Calculations on Sr2GaSnTe5 in Cmc21 with r²SCAN+rVV10 yield a mean Bader basin volume (Sr) of 20.6 Å³, a mean Bader basin volume (Ga) of 17.7 Å³, a mean Bader basin volume (Sn) of 23.7 Å³ and a mean Bader basin volume (Te) of 42.4 Å³.
Calculations on SrCaHfTiO6 in F-43m with HSE06 yield a calculated band gap of 4.14 eV.